## bare W(110) against amorphous Si3N4 having 4.3 NH2 and 4.3 NH sites per nm², initial uptake of methoxo(methyl)bis(methylcyclopentadienyl)hafnium after the inhibitor aniline (100 Pa; a full layer wherever it stays), p_precursor = 10 Pa
transition-state theory on r2SCAN+rVV10 (no better than guessing on published processes) results
remark: this method missed its lab check on sticking probabilities; first steps on ideal surfaces, not a film's selectivity; one patch of a glass that a learned potential made; the slab has a lower form; this approach missed its lab check on selectivity; uptake on W(110) may be too high
log10 of the uptake rate on W(110) over that on Si3N4 (150 °C): 6.2
log10 of the uptake rate on W(110) over that on Si3N4 (250 °C): 5.2
log10 of the uptake rate on W(110) over that on Si3N4 (350 °C): 4.5

## CoSi2 in Fm-3m, fluorite-type structure, in uniaxial strain normal to (100), lateral lattice held
DFT-r2SCAN results
remark: run without spin, though a magnetic state lies lower at the highest stress; past the first instability in r2SCAN
strain energy (at 27% tensile strain): 435.2 meV/atom
strain energy (at 30% tensile strain): 511.5 meV/atom
strain energy (at 33% tensile strain): 590.8 meV/atom
strain energy (at 36% tensile strain): 672.7 meV/atom
strain energy (at 39% tensile strain): 756.7 meV/atom
strain energy (at 42% tensile strain): 842.3 meV/atom

## fluorinated wurtzite ZnO(10-10), with 11.9 F per nm², ligand transfer F* + Si(CH3)3(NMe2) → NMe2* + SiF(CH3)3, which hands NMe2 to a top Zn atom (originally bonded to 4 F and 1 O), 1.34 nm² cell
r2SCAN+rVV10 results
remark: the surface is metastable, as it has a lower form
zero-point correction to the activation barrier (from the adsorbed state): -0.02 eV
zero-point correction to the transition-state energy (relative to the separated reactants): -0.02 eV
zero-point correction to the adsorption energy before reaction: 0 eV
zero-point correction to the reaction energy (from the separated reactants to the separated products): 0.00 eV

## amorphous indium gallium zinc oxide with an atomic ratio of In:Ga:Zn = 1:3:2, O atom (bonded to 2 Ga and 1 Zn; 2.93 Å from the defect) at an O vacancy holding one H (charge -1; as H on metal; the missing O was bonded to 1 In and 2 Ga; nearest metals Ga at 1.8 Å, Ga at 2.0 Å, Ga at 2.8 Å, In at 3.0 Å and Zn at 3.3 Å)
DFT-r2SCAN results
remark: such values missed their lab check; a learned potential made the glass; metals trap two of the electrons, and in HSE06 such forms are almost never as stable as charge +1; includes a lasting rearrangement of the glass
quadrupole coupling C_Q of ¹⁷O: 4.95 MHz
field-gradient asymmetry η: 0.37

## reaction HCOOH* → HCO* + OH* on Ru(0001) precovered with 1.3 PhEt per nm², 1.59 nm² cell, PhEt: ethylbenzene
rev-vdW-DF2 results
remark: this method missed its lab check on clean surfaces' barriers; an adsorbed state may be short-lived
reverse activation barrier from the separately adsorbed products: 0.84 eV

## amorphous Al2O3 with 7.2 OH/nm², bis(ethylcyclopentadienyl)ruthenium adsorbed on a full inhibitor layer of bis(dimethylamino)dimethylsilane (bound by SiMe2(NMe2)2 + H* → SiC4H12N* + C2H7N; 1.8 per nm²), cell footprint 1.11 nm², gas pressure set to 10 Pa
transition-state theory on rev-vdW-DF2//r2SCAN+rVV10 results
remark: not checked against measurements; one patch of a glass that a learned potential made; the slab has a lower form; with estimated vibrations
log10 of the equilibrium fractional coverage by the intact molecule, ignoring reactions (250 °C): -8.9

## InGaZnO4 in P2/m, tin incorporated on the indium sublattice complexed with an indium vacancy (Sn(In)–V(In)), Ga and Zn ordered in rows, charge -1, spin 1/2, on the In site with 6 O at a mean 2.19 Å and the In site with 6 O at a mean 2.19 Å, about C1 symmetry, nucleus: In with 6 O at 2.14 to 2.22 Å, 5.07 Å from the atom with the most spin
r2SCAN on HSE06 geometries results
remark: the sign means little, as η is near 1
quadrupole coupling eQVzz/h of ¹¹⁵In: 149 MHz

## α-cristobalite SiO2(101) with 4.9 single Si-OH groups per nm², reaction O-Sn(NMe2)3* → O-Sn(NMe2)(NMeCH2)* + HNMe2 (hydrogen transfer between ligands; following O-H* + Sn(NMe2)4 → O-Sn(NMe2)3* + HNMe2; the grafted Sn is bonded to one O of the surface), 1.63 nm² supercell
r2SCAN+rVV10 results
remark: not checked against measurements; a lower path may exist
activation barrier: 1.94 eV